BEEF-vdW on rescaled rev-vdW-DF2 geometries run on outward migration of atomic hydrogen at the aluminum-terminated (110) surface of Al3Ta, 1.4 hydrogen atoms per square nanometer, reaching the best surface site from the best buried site no deeper than 2.15 Å (remark: not checked against measurements) finished: overall barrier height excluding zero-point energy = 0.27 eV
ωB97M-V//r2SCAN+rVV10 run on α-cristobalite SiO2(101) with single silanols (one OH per surface Si) at 4.9 per nm², reaction O-H* + Mo(NtBu)2(NMe2)2 → O-Mo(NtBu)2(NMe2)* + HNMe2 (first ligand exchange), 1.63 nm² surface cell (remark: r2SCAN+rVV10 missed its lab check on barriers; no saddle was found; the barrier from the intact adsorbed state is unknown) finished: Ea,overall incl. desorption (largest energy increase from any state to a later one) = 0.55 eV
RPBE//r2SCAN+rVV10 run on GaN(000-1) surface with hydrogen adatoms, reaction Mg(C5H5)2(g) + H* → MgC5H5* + C5H6(g) (exchange with a surface group; the molecule's C atom bonds to the surface group's H atom, and the rest of the molecule stays on the surface) at a surface N atom, 3/4 ML H, 1.05 nm² supercell (remark: not checked against measurements; a lower path may exist; includes a rearrangement after desorption) finished: Ea,overall incl. desorption (largest energy increase from any state to a later one) = 1.80 eV
r2SCAN+rVV10 on rescaled rev-vdW-DF2 geometries run on hydrogen ingress at the stepped (321) face of molybdenum, 1.8 H nm⁻², initial state: lowest-energy site ≤ 2.15 Å deep, final state: lowest-energy site 2.15–4.3 Å deep finished: overall barrier height excluding zero-point energy = 0.23 eV